At the transition-state theory on r²SCAN+rVV10 level, the reaction [C2H5S]* + Mo(CO)6 → [C2H5S]Mo(CO)5* + CO at a full inhibitor layer of ethanethiol (bound by EtSH → C2H5S* + ½ H2; 5.0 per nm²) on clean (100) surface of TiN (1.78 nm² cell, gas at 10 Pa) (remark: not checked against measurements; an unconfirmed saddle; its electronic state is in doubt; other bonds change too; with estimated vibrations) shows a log10(net TOF / s⁻¹) at 150 °C, without competing reactions of -15.1, a log10(net TOF / s⁻¹) at 250 °C, without competing reactions of -12.6 and a log10(net TOF / s⁻¹) at 350 °C, without competing reactions of -10.8. According to transition-state theory on r²SCAN+rVV10, the reaction Mo(NtBu)2(NMe2)2 → Mo(NtBu)(NMe2)2* + NtBu* (Mo(NtBu)2(NMe2)2 = bis(tert-butylimido)bis(dimethylamido)molybdenum) at a full inhibitor layer of trimethoxy(propyl)silane (bound by Si(nPr)(OMe)3 → SiC5H13O2* + CH2O* + ½ H2; 2.0 per nm²) on bare Mo(110) (1.54 nm² cell, gas at 10 Pa) (remark: not checked against measurements; from a constrained structure, not a true saddle; its electronic state is in doubt; with estimated vibrations) has a log10 of the prefactor of the reaction from the adsorbed state in s⁻¹ at 250 °C of 9.5. According to r²SCAN+rVV10, bis(diethylamino)silane adsorbed on a full inhibitor layer of aniline (bound by aniline → C6H6N* + ½ H2; 2.7 per nm²) on pristine W(110) (1.48 nm² cell) (remark: not checked against measurements) has a molecular E_ads, negative for exothermic adsorption of -0.87 eV. According to transition-state theory on optB88-vdW//r²SCAN+rVV10, the reaction Hf(NMe2)4 → Hf(NMe2)3* + NMe2* (Hf(NMe2)4 = tetrakis(dimethylamido)hafnium) at a full inhibitor layer of butylphosphonic acid (bound by BuPO3H2 → PC4H10O3* + ½ H2; 5.4 per nm²) on pristine Co(0001) (1.47 nm² cell, gas at 10 Pa) (remark: not checked against measurements; a surface atom is drawn up, over an unknown barrier; from a constrained structure, not a true saddle; the final products' energy is unknown; the top may be a constrained point on the way into the layer; with estimated vibrations) has a log10(net TOF / s⁻¹) at 150 °C, without competing reactions of -57.2, a log10(net TOF / s⁻¹) at 250 °C, without competing reactions of -47.3 and a log10(net TOF / s⁻¹) at 350 °C, without competing reactions of -40.5. At the transition-state theory on optB88-vdW//r²SCAN+rVV10 level, the reaction MoCp2H2 → MoH(C5H5)2* + H* (MoCp2H2 = bis(cyclopentadienyl)dihydridomolybdenum) on amorphous MoO3 with 4.1 OH/nm² (model of the native oxide on Mo) (1.46 nm² cell, gas at 10 Pa) (remark: r2SCAN+rVV10 missed its lab check on sticking probabilities; one patch of a glass that a learned potential made; the path was followed in a higher electronic state; the product can fall back, so it assumes a further step that takes 1 s) shows a log10(net TOF / s⁻¹) at 150 °C, without competing reactions of -11.3, a log10(net TOF / s⁻¹) at 250 °C, without competing reactions of -9.1, a log10(net TOF / s⁻¹) at 350 °C, without competing reactions of -7.8 and a log10(net TOF / s⁻¹) at 450 °C, without competing reactions of -8.3. According to ωB97M-V//r²SCAN+rVV10, the reaction [C5HF6O2]* + HfCl4 → Cl* + [C5HF6O2]HfCl3* at a full inhibitor layer of hexafluoroacetylacetone (enol) (bound by Hhfac + OH* → C5HO2F6* + H2O; 2.5 per nm²), less one molecule per cell, on amorphous HfO2 with 6.7 OH per nm² (1.19 nm² cell) (remark: not checked against measurements; a lower path may exist; one patch of a glass that a learned potential made; the reference layer relaxed to a lower form; the top may be a constrained point on the way into the layer; the top of the way in, as none of the reaction's own was located) has an apparent barrier (transition state vs. separated reactants) of -0.76 eV. At the r²SCAN+rVV10 level, the reaction [C4H9S]* + HfCl4 → Cl* + [C4H9S]HfCl3 at a full inhibitor layer of butanethiol (bound by BuSH → C4H9S* + ½ H2; 5.6 per nm²), less one molecule per cell, on pristine Cu(110) (1.08 nm² cell) (remark: not checked against measurements; from a constrained structure, not a true saddle; the products lie above the transition state; the top may be a constrained point on the way into the layer) shows an apparent barrier (transition state vs. separated reactants) of 0.12 eV. According to rev-vdW-DF2//r²SCAN+rVV10, the reaction O-H* + MoOCl4 → O-MoOCl3* + HCl on silicon (100)-(2×1) surface in which every dimer carries one OH group and one hydrogen atom (OH always on the same side of the row) (1.18 nm² cell) (remark: not checked against measurements; other bonds change too) has an adsorbed-product state energy with respect to the isolated reactants of -1.89 eV, a reaction energy including product desorption, relative to the separated reactants of -1.61 eV and an energy cost of desorbing the volatile by-product of 0.28 eV. At the rev-vdW-DF2//r²SCAN+rVV10 level, a full inhibitor layer of (tert-butyl)(dimethylamino)dimethylsilane (bound by SiMe2(tBu)(NMe2) → SiC8H20N* + ½ H2) on pristine Ru(0001) (1.57 nm² cell, 1.9 molecules per nm²) (remark: r2SCAN+rVV10 missed its lab check on layers' densities and losses) shows an average ΔE of reaction per molecule of -1.14 eV. According to transition-state theory on optB88-vdW//r²SCAN+rVV10, the reaction MoCl5 → MoCl3* + Cl* + Cl* (in which further bonds part too) on pristine tetragonal W2N(001) adopting the β-Mo2N structure (1.46 nm² cell, gas at 10 Pa) (remark: r2SCAN+rVV10 missed its lab check on sticking probabilities; its electronic state is in doubt; other bonds change too; the product can fall back, so it assumes a further step that takes 1 s; the slab has a lower form) has a log10(net TOF / s⁻¹) at 150 °C, without competing reactions of 4.0, a log10(net TOF / s⁻¹) at 250 °C, without competing reactions of 3.6, a log10(net TOF / s⁻¹) at 350 °C, without competing reactions of 3.1 and a log10(net TOF / s⁻¹) at 450 °C, without competing reactions of 2.8. At the transition-state theory on HSE06-D3(BJ)//r²SCAN+rVV10 level, (cyclopentadienyl)tris(dimethylamido)hafnium adsorbed on a full inhibitor layer of octylphosphonic acid (bound by OctPO3H2 + NH2* → PC8H18O3* + NH3; 4.3 per nm²), less one molecule per cell, on amorphous Si3N4 with surface densities of 4.3 NH2 and 4.3 NH per nm² (1.16 nm² cell, gas at 10 Pa) (remark: not checked against measurements; one patch of a glass that a learned potential made; the reference layer relaxed to a lower form; the slab has a lower form; with estimated vibrations) shows a lg θ_eq for molecular adsorption at 250 °C, with no reactions considered of -9.5. According to r²SCAN+rVV10, the reaction Ge-H* + Ru(tmm)(CO)3 → Ge-Ru(CO)3(tmm·H)* (Ru(tmm)(CO)3 = tricarbonyl(trimethylenemethane)ruthenium) on Si0.5Ge0.5(100)-(2×1):H (1 H per dimer atom) (1.22 nm² cell) (remark: this method missed its lab check on barriers; a higher saddle may lie on the way; an unconfirmed saddle; one random arrangement of the alloy) has an activation barrier relative to the adsorbed state of 1.54 eV and an apparent barrier (transition state vs. separated reactants) of 1.12 eV. At the transition-state theory on HSE06-D3(BJ)//r²SCAN+rVV10 level, the reaction Mo(NtBu)2(NMe2)* + H2 → MoH(NtBu)2* + HNMe2 on amorphous WO3 with 4.1 OH per nm² (a model of tungsten's native oxide), carrying the product of O-H* + Mo(NtBu)2(NMe2)2 → O-Mo(NtBu)2(NMe2)* + HNMe2 (1.46 nm² cell, gas at 10 Pa) (remark: not checked against measurements; one patch of a glass that a learned potential made; the precursor's own reaction is doubtful) shows a log10(net TOF / s⁻¹) at 150 °C, without competing reactions of -11.7, a log10(net TOF / s⁻¹) at 250 °C, without competing reactions of -9.0, a log10(net TOF / s⁻¹) at 350 °C, without competing reactions of -7.1 and a log10(net TOF / s⁻¹) at 450 °C, without competing reactions of -5.7. According to ωB97M-V//r²SCAN+rVV10, the reaction [C2H6N]* + Ru(EtCp)2 → EtCp* + [C2H6N]Ru(EtCp) (Ru(EtCp)2 = bis(ethylcyclopentadienyl)ruthenium) at a full inhibitor layer of (dimethylamino)trimethylsilane (bound by SiMe3(NMe2) → SiC3H9* + C2H6N*; 0.7 per nm²) on dried amorphous SiO2, with strained, exposed Si and 1.4 free OH per nm² (1.45 nm² cell) (remark: not checked against measurements; one patch of a glass that a learned potential made; the slab has a lower form) has an adsorbed-product state energy with respect to the isolated reactants of 2.22 eV and a reaction energy including product desorption, relative to the separated reactants of 3.30 eV. According to transition-state theory on rev-vdW-DF2//r²SCAN+rVV10, HfCl4 adsorbed on a full inhibitor layer of acetylacetone (enol) (bound by Hacac + OH* → C5H7O2* + H2O; 3.0 per nm²), less one molecule per cell, on hydroxylated monoclinic ZrO2(-111) facet bearing 4.5 bridging OH groups per square nanometer (1.33 nm² cell, gas at 10 Pa) (remark: not checked against measurements; the reference layer relaxed to a lower form; with estimated vibrations) has a lg θ_eq for molecular adsorption at 250 °C, with no reactions considered of -0.1. At the optB88-vdW//r²SCAN+rVV10 level, the reaction O-H* + Hf(NMe2)4 → O-Hf(NMe2)3* + HNMe2 (Hf(NMe2)4 = tetrakis(dimethylamido)hafnium) at a full inhibitor layer of bis(dimethylamino)dimethylsilane (bound by SiMe2(NMe2)2 + H* → SiC4H12N* + C2H7N; 1.9 per nm²), less one molecule per cell, on disordered RuO2 layer on Ru(0001), with 3.8 OH per nm² (a model of ruthenium's native oxide) (1.57 nm² cell) (remark: not checked against measurements; its electronic state is in doubt; one patch of a glass that a learned potential made) shows a reaction energy including product desorption, relative to the separated reactants of -2.44 eV.